## Ir2CoAl4 (P4/mmm)
PBEsol+SOC results
total magnetic moment per atom: 0.07 μB per atom

## IrRh3 (Pm-3m)
DFT (PBEsol) results
DOS near EF (about ±0.2 eV): 1.243 states/eV per atom
⟨vF⟩: 4.889 10⁵ m/s
arithmetic mean of the Voigt and Reuss shear moduli: 188.9 GPa
E_Hill: 472.7 GPa
C11: 508.6 GPa
C12: 220.4 GPa

## CsO2I (C2/c)
HSE06 hybrid DFT results
calculated smallest direct gap: 3.104 eV
median of the energy distribution of optical transitions: 8.963 eV

## Al3BN2Sb2 (Pm), keeping the Ga3BN2Sb2 lattice
r2SCAN+D3(BJ) results
avg. NN distance rNN: 1.991 Å
average Al-site bond length (first coordination sphere): 1.951 Å

## Ba2SrInO (P4/mmm)
LAK results
DOS near EF (about ±0.2 eV): 0.688 states/eV per atom

## SnSi5N8 (F-43m)
HSE06+BSE results
refractive index at λ = 589 nm from the Bethe–Salpeter equation: 2.355

## ScCo2C (P6222)
r2SCAN meta-GGA results
cell volume per atom: 11.3 Å³/atom

## Nb2CrN3 (I4/mmm)
PET-OMat-S (machine-learned potential) results
C44: 69.43 GPa
polycrystalline Poisson's ratio ν (Hill average): 0.320
polycrystalline longitudinal sound velocity: 7.507 km/s
transverse wave speed cT in a polycrystalline solid: 3.860 km/s
θD from the mean sound velocity: 588.5 K

## BaMn2Ge2 (I4/mmm), biaxial ε∥ = -2%, (001) plane
DFT (PBEsol) results
cell volume per atom: 20.0 Å³/atom

## Na3P (Pm-3m)
HSE06 hybrid DFT results
electron effective mass: 0.24 mₑ

## CoPt2Cu3 (Pmmm), biaxial ε∥ = +1.5%, (001) plane
LDA (VWN) results
calculated E_gap: 0.00 eV

## MnRh2Al4 (P4/mmm)
DFT (PBEsol) results
cell volume per atom: 14.3 Å³/atom